{"compound": "surface reaction SiH2Cl2* → SiHCl2* + H* on the (110) face of CsCl-type RuSi with mixed Ru–Si termination and 2.1 preadsorbed C(CH2)3 per nm²", "system": "0.97 nm² cell, tmm: trimethylenemethane", "method": "RPBE//rev-vdW-DF2", "remark": "not checked against measurements; the surface itself rearranges; the layer rearranges into a higher form than its reference, and a lower one may exist; an adsorbed state may be short-lived; it may split as it lands", "reaction energy with each species adsorbed separately [eV]": -0.66}
{"compound": "clean AlN(0001)-2×2 with Al adatoms", "system": "reaction PH3(g) → PH2* + H* (dissociative adsorption; PH2 goes to the Al rest atom and H to the Al adatom) at an adatom and the nearest rest atom (bare Al and bare Al), 1.00 nm² cell", "method": "rev-vdW-DF2//r²SCAN+rVV10", "remark": "not checked against measurements; one fragment hasn't reached its own site; other bonds change too", "E_rxn of the product vs. separated reactants [eV]": -2.01}
{"compound": "reaction Al(N(CH3)2)2(MeCp)* → Al(N(CH3)2)2* + (MeCp)* on Al-terminated D023-ZrAl3(110)", "method": "optB88-vdW//rev-vdW-DF2", "remark": "this method puts whole depositions too far uphill", "reaction energy with each species adsorbed separately [eV]": -0.19}
{"compound": "otherwise clean Ge(001)-(2×1) surface", "system": "reaction Si2H5* → SiH(SiH3)* + H* (decomposition of an adsorbed fragment; the group's H moves to a surface Ge atom that is bonded to its site, and its Si atom bonds to a surface Ge atom that is bonded to its site) at neighbouring atoms of two dimers in one row (Ge-Si2H5 and Ge-H), surface cell area 2.56 nm²", "method": "HSE06-D3(BJ)//r²SCAN+rVV10", "remark": "not checked against measurements", "ΔE_rxn, product at the best site found [eV]": -0.01}
{"compound": "Si0.5Ge0.5(100)-(2×1):Cl (one Cl per dimer atom)", "system": "etch step (*Si)GeCl3 + *Si-Cl → *Si-*Si + GeCl4(g), where the two that stay were already bonded before the step (GeCl4 leaving, with a neighbour's Cl; once the site has reacted with 2 HCl), Ge site with initial Ge-Cl bond lengths of 2.15, 2.16 and 2.16 Å and Ge-Si of 2.45 Å, cleavage of the 2.45 Å bond, 1.22 nm² surface cell", "method": "RPBE//r²SCAN+rVV10", "remark": "r2SCAN+rVV10 missed its lab check on desorption; includes the strain of a crowded layer; may include the relief of strain in an etched pit; one random arrangement of the alloy", "ΔE_rxn (to separated products) [eV]": -0.46, "desorption energy of the gas-phase product [eV]": -0.55}
{"compound": "amorphous phase of Si4O5N2", "system": "reaction Si-N + HCl → Si-Cl + H-N of one molecule with one Si-N bond, for a single 1.84 Å bond selected for a low-lying final state, target Si attached to 3 O and 1 N, leaving N 3-fold coordinated by Si at 110° and 142° to the bond", "method": "rev-vdW-DF2 on r²SCAN+rVV10 geometries", "remark": "the same calculation in r2SCAN+rVV10 missed its lab check on reaction energies; a learned potential made the glass", "overall reaction energy from the free gas molecule and guest-free glass to the product (negative if downhill) [eV]": -1.21}
{"compound": "hydroxylated anatase TiO2(001) with 4.7 terminal OH/nm²", "system": "reaction O-H* + O-Ti(OMe)3* → (O)2Ti(OMe)2* + MeOH (later ligand exchange; following O-H* + Ti(OMe)4 → O-Ti(OMe)3* + MeOH; the grafted Ti is bonded to one O and one OH of the surface), surface cell area 1.28 nm²", "method": "ωB97M-V//r²SCAN+rVV10", "remark": "not checked against measurements", "ΔEr at the best site identified, products at infinite separation [eV]": 0.85}
{"compound": "Al(iPr-amd)(CH3)* → Al(CH3)* + iPr-amd* on the Al-terminated NiAl(100) surface", "system": "iPr-amd: N,N'-diisopropylacetamidinate", "method": "optB88-vdW//rev-vdW-DF2", "remark": "this method puts whole depositions too far uphill", "reaction energy with each species adsorbed separately [eV]": -0.40}